First-principles data

- Sn₄Cu₆Ag₅Ni (Pm), neutral Ag-on-Cu antisite (next to 2 Ag, 4 Cu, 2 Ni and 4 Sn), 32-atom cell: DFT (LDA) mean density of states in a window of roughly ±0.4 eV centred on EF 0.309 states/eV per atom
- NbNi2Al (P63/mmc): hybrid DFT (HSE06) mean density of states in a window of roughly ±0.4 eV centred on EF 0.376 states/eV per atom
- ThSi2-type YSi₂ (I4₁/amd), In-on-Y substitution, 1 in 10: hybrid DFT (HSE06) mean density of states in a window of roughly ±0.4 eV centred on EF 0.345 states/eV per atom
- NiCo₃Pd₄Ge₄ (I4̄2m): DFT (PBEsol) mean density of states in a window of roughly ±0.4 eV centred on EF 0.797 states/eV per atom, spin polarization ratio near the Fermi energy -19.49 %, largest atomic spin magnetic moment 0.311 μ_B, mixing energy relative to PdNiGe and PdCoGe in the P4/nmm structure -6.230 meV/atom
- AlTa₃C₂ MAX phase, Mg-on-Al substitution, 12.5% Mg: DFT (LDA) mean density of states in a window of roughly ±0.4 eV centred on EF 0.246 states/eV per atom
- AlCuTi₄ (P4/mmm), neutral Ti-on-Cu antisite, 24-atom cell: MS0 mean density of states in a window of roughly ±0.4 eV centred on EF 0.942 states/eV per atom
- Mg₂CaBa₃ (P4/mmm), neutral Mg vacancy, 24-atom cell: DFT (r2SCAN) mean density of states in a window of roughly ±0.4 eV centred on EF 1.158 states/eV per atom
- Ti₂Se₃ (P2₁/m), neutral Se vacancy (3-fold site), 30-atom cell: AM05 mean density of states in a window of roughly ±0.4 eV centred on EF 0.860 states/eV per atom
- NbMo11Al4 (I-42m), neutral Mo vacancy (site 1 of 3), 32-atom cell: hybrid DFT (HSE06) mean density of states in a window of roughly ±0.4 eV centred on EF 0.423 states/eV per atom
- W6IrAl (Pm-3), Sn substituting for Al, 1 in 4: SCAN mean density of states in a window of roughly ±0.4 eV centred on EF 0.697 states/eV per atom
- Ag₃Pd₄Te (I4/mmm), neutral Ag vacancy (14-fold site), 32-atom cell: hybrid DFT (HSE06) mean density of states in a window of roughly ±0.4 eV centred on EF 0.342 states/eV per atom
- Zn₄Pt₄La₃ (C2/m), Ni-on-Zn substitution, 1 in 12: HSEsol mean density of states in a window of roughly ±0.4 eV centred on EF 0.417 states/eV per atom
- SnPtNb₁₄ (Cmmm), neutral Sn-on-Nb antisite (site 5 of 6), 32-atom cell: hybrid DFT (HSE06) mean density of states in a window of roughly ±0.4 eV centred on EF 0.728 states/eV per atom
- ZnSnBaSb₂ (Cmc2₁): hybrid DFT (HSE06) mean density of states in a window of roughly ±0.4 eV centred on EF 0.088 states/eV per atom
- Nb5Ir4Zn (P4/mmm), neutral Nb vacancy (site 1 of 3), 40-atom cell: BEEF-vdW mean density of states in a window of roughly ±0.4 eV centred on EF 0.763 states/eV per atom
- Bi₂YLa₅Te₄ (C2): DFT (r2SCAN) mean density of states in a window of roughly ±0.4 eV centred on EF 0.578 states/eV per atom, VRH shear modulus G 28.43 GPa, aggregate Young's modulus Y (VRH) 72.99 GPa, mixing energy relative to Y₃BiTe₂ and La₃BiTe₂ in the Immm structure 5.179 meV/atom, Poisson's ratio (Voigt–Reuss–Hill average) 0.283, speed of sound (longitudinal, polycrystalline) 3.691 km s⁻¹
- Sn₃Cu₁₀ (P6₃/m), Bi-on-Sn substitution, 1 in 6: vdW-DF2 mean density of states in a window of roughly ±0.4 eV centred on EF 0.249 states/eV per atom
- rutile VO₂: DFT (LDA) mean density of states in a window of roughly ±0.4 eV centred on EF 0.575 states/eV per atom, spin polarization ratio near the Fermi energy 59.75 %, largest atomic spin magnetic moment 1.052 μ_B
- cubic AlPt₃, Sn-on-Pt substitution, 1 in 24: DFT (r2SCAN) mean density of states in a window of roughly ±0.4 eV centred on EF 0.420 states/eV per atom
- Cu₄PtIr₃ (C2/m): SCAN+rVV10 mean density of states in a window of roughly ±0.4 eV centred on EF 1.069 states/eV per atom
- Hf3Cu6Ga5 (C2/m): HSE12 mean density of states in a window of roughly ±0.4 eV centred on EF 0.282 states/eV per atom
- Sn₃Pt₂ (R3̄c): r2SCAN+SOC mean density of states in a window of roughly ±0.4 eV centred on EF 0.382 states/eV per atom
- cubic Laves phase Cr₂Ti, In-on-Ti substitution, 1 in 8: DFT (PBEsol) mean density of states in a window of roughly ±0.4 eV centred on EF 0.793 states/eV per atom
- Al₂CrNb₃C₂ (P3m1), neutral Al vacancy (12-fold site), 32-atom cell: DFT (PBEsol) mean density of states in a window of roughly ±0.4 eV centred on EF 0.576 states/eV per atom
- Ca3Ga4Al2 (C2/m), neutral Al-on-Ca antisite (12-fold site), 27-atom cell: DFT (LDA) mean density of states in a window of roughly ±0.4 eV centred on EF 0.412 states/eV per atom
- AgCuAuI4 (C2): DFT (r2SCAN) mean density of states in a window of roughly ±0.4 eV centred on EF 0.719 states/eV per atom, mixing energy relative to AgCu₂I₄ and AgAu₂I₄ in the I4̄ structure -1.651 meV/atom
- LaNiO3 (Imma), neutral La vacancy, 40-atom cell: DFT (r2SCAN) mean density of states in a window of roughly ±0.4 eV centred on EF 0.228 states/eV per atom, spin polarization ratio near the Fermi energy 40.66 %, M_tot per cell 5 μ_B, largest atomic spin magnetic moment 0.827 μ_B
- Ti₃N (R3̄c), vanadium-on-Ti substitution, 1 in 24: N12 mean density of states in a window of roughly ±0.4 eV centred on EF 0.860 states/eV per atom
- Mn₃CuMgO₈ (C2/m): DFT (r2SCAN) mean density of states in a window of roughly ±0.4 eV centred on EF 0.218 states/eV per atom, spin polarization ratio near the Fermi energy -40.11 %, largest atomic spin magnetic moment 2.761 μ_B
- TaHf₅C₄N₂ (P3̄m1): MS1 mean density of states in a window of roughly ±0.4 eV centred on EF 0.179 states/eV per atom
- Mo5Si3 (C2/c): hybrid DFT (HSE06) mean density of states in a window of roughly ±0.4 eV centred on EF 0.464 states/eV per atom
- Ni₂PdPtFe₆ (P4mm), Cr-on-Fe substitution (site 3 of 6), 8.33% Cr: MVS mean density of states in a window of roughly ±0.4 eV centred on EF 0.769 states/eV per atom, spin polarization ratio near the Fermi energy -43.63 %, M_tot per cell 40.3 μ_B, largest atomic spin magnetic moment 3.252 μ_B